Calculated properties

H-terminated Si(100)-(2×1), one H per dimer atom, etch step (*Si)SiBr3 + Br(g) → *Si• + SiBr4(g) (Br• breaking the last Si-Si back bond; once the site has reacted with 2 HBr), 1.18 nm² cell by RPBE//r2SCAN+rVV10 (remark: r2SCAN+rVV10 missed its lab check on barriers; a barrierless path may exist; semilocal DFT tends to lower or remove radicals' barriers; the path was followed in a higher electronic state; without the halogen atom's spin-orbit coupling) → transition-state energy (relative to the separated reactants) 0.48 eV
2H-tungsten(IV) selenide (P63/mmc), Re_W–H_i center, 2H polytype, at the measured lattice, charge +1, C2v symmetry by DFT-PBEsol → mean distance from H to 2 W neighbours (for the defect's H, 72-site cell, one k-point) 1.869 Å
wurtzite aluminium nitride, O_N–Si_Al center, charge -1, spin 1/2, about Cs symmetry, nucleus: Si with 3 N at 1.83 to 1.96 Å, part of the defect and with the most spin by r2SCAN on HSE06 geometries → net spin on the atom (in its Voronoi cell) 0.256 electrons
Ru(C2H5)Cl3 adsorbed on Al/Ru-terminated RuAl(110) by rev-vdW-DF2 → net Bader charge on the adsorbate -1.41 e, work function change on adsorption (one adsorbate per 1.01 nm²) 0.06 eV, highest harmonic wavenumber of the adsorbate 3001 cm-1